Q: What does DFT (PBE) give for Cs$_2$SiS$_3$ (#12)?
A: The E$_{form}$ is -1.17 eV per atom.

Task: estimate the DFT (r2SCAN) result for Ra$_2$MnReO$_6$ (#166).
Answer: E$_{form}$ -2.41 eV per atom

Q: What does DFT (PBEsol) give for Ba2CdWO6 (I4/m, no. 87)?
A: The E$_{form}$ is -2.47 eV per atom.

Task: estimate the DFT (r2SCAN) result for LiBaRhF$_6$ (#216).
Answer: E$_{form}$ -2.94 eV per atom

Task: estimate the DFT (PBE) result for RbLiWO$_4$ (#82).
Answer: E$_{form}$ -2.28 eV per atom

Q: What does DFT (r2SCAN) give for LiPbIrF6 (P312)?
A: The E$_{form}$ is -2.26 eV per atom.

Q: What does hybrid DFT (HSE06) give for dipotassium hexachlororhenate (#123)?
A: The E$_{form}$ is -1.23 eV per atom.
When K2ReCl6 (Fm-3m) is measured, the formation enthalpy is -1333 kJ/mol.

Task: estimate the r2SCAN+U result for LiCoAsO4 (I-42d).
Answer: E$_{form}$ -1.69 eV per atom